crystal & symmetry & case & method & remark & overall reaction energy per atom removed [eV] \\
\hline
β-ZrF4(100) with one added ZrF4 unit & - & reaction Zr* + 4 F* + Ga(NMe2)3(g) → ZrF3(NMe2)(g) + GaF(NMe2)2(g) at the added Zr atom (originally bonded to 6 F), 1.54 nm² cell & RPBE//r2SCAN+rVV10 & r2SCAN+rVV10 missed its lab check on which materials etch & 0.08 \\
amorphous AlF3 & - & reaction Al* + 3 F* + Al(CH3)3(g) → Al vacancy + AlF2(CH3)(g) + AlF(CH3)2(g) at a top Al atom (originally bonded to 5 F), simulation cell with a 1.39 nm² cross-section parallel to the surface & r2SCAN+rVV10 & this method missed its lab check on which materials etch; one site of one small amorphous model & 3.99 \\
F-terminated α-Al2O3(0001) (10.2 F/nm²) & - & reaction Al* + 3 F* + HI(g) → Al vacancy + AlF2I(g) + HF(g) at a top Al atom (originally bonded to 3 F and 3 O), on a reconstructed surface, cell area 1.37 nm² & r2SCAN+rVV10 & this method missed its lab check on which materials etch; the starting site has a lower form; the surface has many rebuilt forms, and lower ones may exist & 5.05 \\
ZrF4(100) in the β phase & - & reaction Zr* + 4 F* + 4 Hacac(g) → Zr vacancy + Zr(acac)4(g) + 4 HF(g) at a top Zr atom (originally bonded to 6 F), simulation cell with a 1.54 nm² cross-section parallel to the surface & ωB97M-V//r2SCAN+rVV10 & r2SCAN+rVV10 missed its lab check on which materials etch & 3.22 \\
amorphous-phase HfO2, θ(F) = 6.7 nm⁻² & - & reaction Hf* + 4 F* + HBr(g) → Hf vacancy + HfF3Br(g) + HF(g) at a top Hf atom (originally bonded to 5 F and 1 O), simulation cell with a 1.19 nm² cross-section parallel to the surface & ωB97M-V//r2SCAN+rVV10 & r2SCAN+rVV10 missed its lab check on which materials etch; one patch of a glass that a learned potential made; the surface is metastable, as it has a lower form & 4.67 \\
amorphous HfF4 & - & reaction Hf* + 4 F* + 4 SiCl4(g) → Hf vacancy + HfCl4(g) + 4 SiFCl3(g) at a top Hf atom (originally bonded to 6 F), simulation cell with a 1.39 nm² cross-section parallel to the surface & rev-vdW-DF2//r2SCAN+rVV10 & r2SCAN+rVV10 missed its lab check on which materials etch; one site of one small amorphous model & 1.15 \\
LaF3(0001) & - & reaction La* + 3 F* + 3 CH4(g) → La vacancy + La(CH3)3(g) + 3 HF(g) at a top La atom (originally bonded to 9 F), simulation cell with a 1.33 nm² cross-section parallel to the surface & RPBE//r2SCAN+rVV10 & r2SCAN+rVV10 missed its lab check on which materials etch & 11.42 \\
fluorinated (10-10) facet of wurtzite-phase ZnO carrying 11.9 F per square nanometre & - & reaction Zn* + 2 F* + 2 iPrOH(g) → Zn vacancy + Zn(OiPr)2(g) + 2 HF(g) at a top Zn atom (originally bonded to 4 F and 1 O), simulation cell with a 1.34 nm² cross-section parallel to the surface & r2SCAN+rVV10 & this method missed its lab check on which materials etch; the surface is metastable, as it has a lower form & 3.36 \\
YF3(s) & Pnma & etch reaction YF3(s) + PMe3(g) → YF3(PMe3)(g) & rev-vdW-DF2//r2SCAN+rVV10 & only r2SCAN+rVV10 has a lab check's verdict & 2.95 \\
LiF(100) & - & reaction Li* + F* + HCOOH(g) → Li vacancy + Li(HCOO)(g) + HF(g) at a top Li atom (originally bonded to 5 F), 1.18 nm² cell & HSE06-D3(BJ)//r2SCAN+rVV10 & r2SCAN+rVV10 missed its lab check on which materials etch & 3.77 \\